1. CdZnO$_{2}$ in #156, -1.2% biaxial strain in the (0001) plane: PBEsol out-of-plane strain normal to (0001) 1.169 %
2. RuPtInSb in #8: PBEsol (remark: doubtful: it includes the strain energy of another functional's geometry) formation energy per atom -0.1 eV atom⁻¹
3. In$_{2}$GaAlAs$_{4}$ in #160: WC (remark: doubtful: it includes the strain energy of another functional's geometry) formation energy per atom -0.3 eV atom⁻¹
4. Tc$_{2}$Al in #139, -2.25% uniaxial strain along [001], other dimensions held: RPBE density of states N(E) averaged over approximately E$_{F}$ ± 0.2 eV 0.530 states/eV per atom, mean carrier speed at the Fermi energy 4.506 10⁵ m/s